rhombohedral SiAsH (space group R3m) | r2SCAN+D3(BJ) | formation energy from the elements 0.0 eV/atom
rhombohedral TaW<sub>4</sub> (space group R-3m) | r2SCAN+rVV10 (remark: doubtful: it includes the strain energy of another functional's geometry) | formation energy from the elements -0.1 eV/atom